| Crystal | Space group | System | Method | Remark | Result |
|---|---|---|---|---|---|
| gas-phase reaction CH3C(O)OH + SiF(OSiH3)3 → HF + Si(OSiH3)3(OC(O)(CH3)) | - | second reactant: a molecular model of a fluoride; surface modeled: silica | ωB97M-V//ωB97X-D3(BJ) | - | Eckart tunnelling correction κ for the highest-energy TS at 100 °C 1; Eckart tunnelling correction κ for the highest-energy TS at 200 °C 1; Eckart tunnelling correction κ for the highest-energy TS at 300 °C 1; Eckart tunnelling correction κ for the highest-energy TS at 400 °C 1 |
| Si3N4 (amorphous) | - | reaction Si-N + H2 → Si-H + H-N of one molecule with one Si-N bond, transition-state structure, one representative bond of initial length 1.75 Å between the attacked Si (bound to 4 N) and the departing N (bound to 3 Si, at 113° and 123° to the bond) | r2SCAN+rVV10 | a learned potential made the glass; the attacked bond doesn't fully break | Bader charge on the attacked Si atom 3.08 e; Bader charge on the leaving N atom -2.14 e; Bader charge of the molecule-derived attacking H -0.56 e; net Bader charge on the transferring H 0.34 e |
| bare alpha-Al2O3 (0001) | - | C atom (bonded to 3 H and C; one of 4 alike) of intact adsorbed SiH3(NiPr2), areal coverage of 0.73 per square nanometer | HSE06 ΔSCF on r2SCAN+rVV10 geometries | not checked against measurements; at best metastable, as a reacted form is lower | C 1s XPS chemical shift referenced to the C atom bonded to C and 3 H in the free SiH3(NiPr2) molecule -0.50 eV |
| dissociative electron attachment to gas-phase BHCl2 yielding H⁻ and BCl2 | - | - | PBE0-D3(BJ)//ωB97X-D3(BJ) | not checked against measurements | thermochemical threshold at 0 K 3.69 eV |
| [WO2(C6H4NO2)(OH)(H2O)] species in an aqueous medium | - | distorted octahedral, singlet, ligand bound by 1 carboxyl O and 1 ring N; ligand, in any protonation state: picolinate | B3LYP-D4/C-PCM with no outer waters | - | max. harmonic vib. freq. 3816 1/cm |
| surface reaction CH2NH(a) → CH2(a) + NH(a) over Ni-terminated Ni2Si(100) (δ phase, axes b < a < c) | - | - | rev-vdW-DF2 | not checked against measurements | ΔE_r (each adsorbed species calculated separately) 0.25 eV |
| clean RuAl(110) | - | N atom (bonded to H, C and N) of intact adsorbed benzotriazole, areal coverage of 1.00 per square nanometer | r2SCAN ΔSCF on r2SCAN+rVV10 geometries | not checked against measurements | core-level N 1s binding-energy shift (relative to N bonded to H, C and N in gaseous benzotriazole, after adding the adsorbate-free surface's work function) -2.01 eV; initial-state part of the N 1s shift (relative to N bonded to H, C and N in gaseous benzotriazole, after adding the adsorbate-free surface's work function) 0.91 eV; final-state (screening) part of the N 1s shift (relative to N bonded to H, C and N in gaseous benzotriazole, after adding the adsorbate-free surface's work function) -2.92 eV |
| amorphous In-Zn oxide (In:Zn = 1:1) | - | O atom (bonded to 1 In and 3 Zn; 3.57 Å from the defect) at interstitial H (charge +1; as a hydroxyl; nearest metals Zn at 2.3 Å, Zn at 2.5 Å, In at 2.6 Å, Zn at 2.9 Å and In at 2.9 Å) | r²SCAN | such values missed their lab check; a learned potential made the glass; the sign means little, as η is near 1 | oxygen-17 quadrupolar coupling C_Q -1.53 MHz; asymmetry parameter η of the electric field gradient tensor 0.92 |
| CH3CH* dissociation into CH3* and CH* on Ru(10-11) | - | - | rev-vdW-DF2 | this method missed its lab check | forward barrier E_a,fwd, referenced to the adsorbed reactant 0.94 eV |
| orthorhombic Hf0.5Zr0.5O2(100) on amorphous SiO2 | - | Zr atom (bonded to 6 O at 2.01 to 2.36 Å; 2.2 Å from the defect's centre; 3.7 Å into the orthorhombic Hf0.5Zr0.5O2 from the interface) at an O vacancy (charge 0; 1.8 Å into the orthorhombic Hf0.5Zr0.5O2 from the interface) in a stack | HSE06 | one small model of the interface; the alloy is an ordered stand-in | net charge on Zr from ground-state IAO population analysis 1.36 e |
| electron-impact ion-pair formation from gas-phase GaOCl giving GaO⁺ and Cl⁻ | - | - | B2GP-PLYP-D3(BJ)//ωB97X-D3(BJ) | not checked against measurements | thermochemical threshold at 0 K 10.22 eV |
| gas-phase reaction MoHCl3(NCMe)2 → MoCl2(NCMe)2 + HCl | - | NCMe: acetonitrile | transition-state theory on r2SCAN-D4//PBE0-D3(BJ) | not checked against measurements; the products need a change of spin | log10 of the first-order rate coefficient at the high-pressure limit, in s⁻¹, at 200 °C -0.4; log10 of the first-order rate coefficient at the high-pressure limit, in s⁻¹, at 300 °C 2.2; log10 of the first-order rate coefficient at the high-pressure limit, in s⁻¹, at 400 °C 3.9 |
| InGaZnO4 | P2/m | Rh on Ga's site, with its cations ordered, net spin 0 μB at charge +2 and 1 μB at charge +1 | r²SCAN | a lower electronic state was found; one charge would lose its carrier to a band; such values missed their lab check | lattice relaxation energy in charge state +2, starting from the relaxed structure of charge state +1 0.68 eV; Huang–Rhys factor in charge state +2, starting from the geometry of charge state +1 19; effective harmonic phonon energy of the q = +2 potential energy curve in the +2/+1 configuration coordinate diagram 27 meV; lattice relaxation energy in charge state +1, starting from the relaxed structure of charge state +2 0.93 eV; Huang–Rhys factor in charge state +1, starting from the geometry of charge state +2 25; effective harmonic phonon energy of the q = +1 potential energy curve in the +2/+1 configuration coordinate diagram 31 meV |
| amorphous indium gallium zinc oxide with an atomic ratio of In:Ga:Zn = 2:2:1 | - | Ga atom (bonded to 4 O at 1.81 to 1.92 Å), sample 2, generated by quenching, no defect introduced | HSE06 on r2SCAN geometries | such values missed their lab check; a learned potential made the glass | nuclear quadrupole coupling constant C_Q of ⁷¹Ga 16.2 MHz |
| gaseous BFBr2 | - | name: dibromofluoroborane | B2GP-PLYP-D3(BJ)//ωB97X-D3(BJ) | not checked against measurements | EA_adiab 0.47 eV; VDE of the anion 1.93 eV |
| gas-phase dissociation SnMe2(SiH3) → SnMe2 + SiH3 | - | - | ωB97M-V//ωB97X-D3(BJ) | not checked against measurements | D_0 1.65 eV |
| gas-phase ion-pair formation e⁻ + GaMeEt → GaMe⁺ + C2H5⁻ + e⁻ | - | - | r2SCAN-D4//ωB97X-D3(BJ) | not checked against measurements | thermochemical threshold at 0 K 9.36 eV |
| clean Co(0001) surface | - | reaction AcOH → OAc* + H* (by O-H scission; AcOH = acetic acid), 0.84 nm² slab cell, gas phase at 10 Pa | transition-state theory on rev-vdW-DF2//r2SCAN+rVV10 | this method missed its lab check on sticking probabilities; assumes that the H is carried off | base-10 logarithm of the per-site net rate in s⁻¹ at 150 °C, assuming no competing reactions 4.2; base-10 logarithm of the per-site net rate in s⁻¹ at 250 °C, assuming no competing reactions 3.7; base-10 logarithm of the per-site net rate in s⁻¹ at 350 °C, assuming no competing reactions 3.2; base-10 logarithm of the per-site net rate in s⁻¹ at 450 °C, assuming no competing reactions 2.9 |
| clean Cu(111) surface | - | C atom (bonded to H, C and N; 4.3 Å above the adsorbate-free surface's top heavy atom) of intact adsorbed imidazole, areal coverage of 1.14 per square nanometer | PBEsol ΔSCF on r2SCAN+rVV10 geometries | not checked against measurements; the hole is probably overscreened in this small cell; a charge-transfer final state, so the main line may lie higher | core-level C 1s binding-energy shift (relative to C bonded to H, C and N in gaseous imidazole, 1.37 and 1.37 Å from its heavy neighbours, after adding the adsorbate-free surface's work function) -0.21 eV |
| AlH3Cl adsorbed on Al-terminated Al3Ti(110) | - | - | RPBE//rev-vdW-DF2 | the same calculation in rev-vdW-DF2 missed its lab check; some starts fell apart, so it may be short-lived | E_form (ref. Al(s), HCl(g), H2(g)) -1.50 eV |
| YAu2 | I4/mmm | - | r2SCAN + Boltzmann transport with electron-phonon scattering | this method missed its lab check on Hall coefficients for a constant mean free path; the functionals disagree on the Hall coefficient's sign | low-field ordinary Hall constant at 295 K for a field applied along the a direction (positive if hole-like) -0.989 ×10⁻¹⁰ m³/C; R_H (ordinary, B → 0, B ∥ c, T = 295 K, negative if electron-like) 2.55 ×10⁻¹⁰ m³/C; low-field ordinary Hall constant at 295 K, averaged over field directions (positive if hole-like) 0.189 ×10⁻¹⁰ m³/C |
| a shorted capacitor of polar (Pca21) Hf0.5Zr0.5O2 (001) between O-ended IrO2(100) electrodes | - | 8 cation planes thick, ordered alloy, rutile IrO2 strained to fit the film, abrupt single-domain model, polarization counted from cubic fluorite, at the interface that the polarization points toward | r2SCAN+rVV10 | not checked against measurements; the film became distorted at an interface; the film reconstructed here | area-normalised count of contacts from film oxygen to electrode iridium 7.6 per nm²; minimum distance between O in the film and Ir in the electrode 1.90 Å; interatomic distance averaged over O(film)···Ir(electrode) contacts 2.01 Å; area-normalised count of contacts from film hafnium to electrode oxygen 5.0 per nm²; minimum distance between Hf in the film and O in the electrode 2.04 Å; interatomic distance averaged over Hf(film)···O(electrode) contacts 2.13 Å |
| amorphous In-Ga-Zn oxide (In:Ga:Zn = 1:1:2) | - | O atom (bonded to 2 In, 1 Ga and 1 Zn; 3.10 Å from the defect) at interstitial H (charge +1; as a hydroxyl; nearest metals In at 2.5 Å, Zn at 2.5 Å, In at 2.7 Å, In at 2.7 Å and Zn at 2.7 Å) | r²SCAN | such values missed their lab check; a learned potential made the glass | oxygen-17 quadrupolar coupling C_Q 3.12 MHz; asymmetry parameter η of the electric field gradient tensor 0.70 |
| bare TiC(100) | - | MoF6 adsorbed, 1.21 nm² cell | RPBE//r2SCAN+rVV10 | not checked against measurements | energy of molecular adsorption, with negative values meaning bound -0.84 eV |